With DFT (r2SCAN), we obtain for CuEu [P63/mmc] (remark: without LO-TO splitting) a highest-frequency Γ mode without LO–TO splitting of 204 cm-1.
Calculations on ScKTe2 [P63/mmc] with hybrid DFT (HSE06) (remark: without LO-TO splitting) yield a highest-frequency Γ mode without LO–TO splitting of 256 cm-1.